Calculated properties

Crystal	Space group	System	Theory	Remark	Isotropic hyperfine coupling constant of ¹⁷⁷Hf [MHz]	¹⁷⁷Hf dipolar HFC A_dip (A∥ = A_iso + 2A_dip) [MHz]
Hf1 O2	Pca2₁, orthorhombic	Y_Hf center, charge +1, spin 1, about C1 symmetry, nucleus: Hf with 7 O at 2.05 to 2.21 Å, 4.2 Å from the atom with the most spin	PBEsol on HSE06 geometries	a lower, rearranged state exists; the defect's images may have set the spin's place; the electron may be partly the host's own; the isotropic part lacks core polarization	-8.35	0.24
Hf1 O4 Zr1	Pc, monoclinic	F_O-N_O complex, polar orthorhombic phase, Hf and Zr in alternate (001) planes, charge -1, spin 1/2, on the O site with 1 Hf and 2 Zr at a mean 2.11 Å and the O site with 2 Hf and 2 Zr at a mean 2.19 Å, about C1 symmetry, nucleus: Hf with 7 O at 2.05 to 2.26 Å, 3.24 Å from the atom with the most spin	DD-PBE0 on HSE06 geometries	hardly checked against measurements for such a metal; the isotropic part lacks core polarization	-7.48	2.86